Calculations on Sr₂Nb₂O₇ in C2/m with HSE06 yield an avg. distance from Nb to its 4 NNs of 1.862 angstrom.